stishovite (SiO2) (P42/mnm), (101) surface, 9.0 Å film; DFT (LDA); electron affinity χ: 4.20 eV; vs experiment: SiO2 (amorphous): electron affinity = 0.9 eV (298 K)
MgPbBr₄ (P2/m), sheet, number of layers: 2; HISS; electron affinity χ: 3.43 eV
SrCuBiS₃ (P2₁/m), (010) surface plane, 3.9 Å thick film; vdW-DF2; electron affinity χ: 3.47 eV
Y2ScN3 (P-3m1), (11-20) surface, 8.4 Å film; HSEsol; electron affinity χ: 2.22 eV
MgCdS₂ (P4̄m2), (100) surface plane, 14.2 Å thick film; DFT-PBEsol; electron affinity χ: 4.06 eV
InAl3P3Sb (R3m), (11-20) surface, 4.1 Å film; DFT (LDA); electron affinity χ: 3.92 eV
TiO2-II (Pbcn), (110) surface, 7.0 Å film; DFT-r2SCAN; electron affinity χ: 4.53 eV; vs experiment: TiO2 (phase not stated): electron affinity = 4.8 eV (single crystal, (110) face, derived from measured work function minus bulk Fermi level depth, UPS and conductivity)
SrIn₂P₂ (R3̄m), (112̄0) surface plane, 6.1 Å thick film; r2SCAN+D3(BJ)-ATM; electron affinity χ: 3.63 eV
Bi₂Sb₂STe₅, neutral tellurium vacancy (V_{Te}) (site 3 of 5) in a sheet, periodic cell with 20 atoms; DFT-r2SCAN (remark: doubtful); electron affinity χ: 4.43 eV
Zr2TiS6 (C2/m), sheet, 1 layer; HSE06+D3; electron affinity χ: 5.30 eV
NaLuPo₂ (R3̄m), (112̄0) surface plane, 6.6 Å thick film; PBEsol+D3; electron affinity χ: 3.44 eV
PtSSe (C2/m), sheet, number of layers: 4; r2SCAN+D3(BJ); electron affinity χ: 4.83 eV